crystal  symmetry  system  measured  method  calculated band gap [eV]
Sc6Sn2O  Fm-3m  -  -  HSEsol  0.00
Cu4FeS4  I-42m  uniaxial strain ∥ [001]: +1%  -  HISS  0.00
CuPt-ordered InGaAs2  R3m  -  Ga0.5In0.5As (alloy, F-43m): band gap 0.72 eV (polycrystal, 300 K, direct, n = 5e16 to 2.5e18 cm-3, photoconductivity)  HSE06  0.45
ordered GaP0.2As0.4Sb0.4  Imm2  -  -  HSE06  0.82
ordered Cs0.5Rb0.5LiSe  P4mm  -  -  LDA (VWN)  2.03
Al2RuW  Ama2  in the WRuIr2 lattice  -  HSE03+SOC  0.00
Sn6STe5  P-3m1  -  -  LDA  0.00
YScO3  R-3  in the ScInO3 lattice  YScO3 (amorphous): band gap 6.0 eV (film)  HSE06  6.29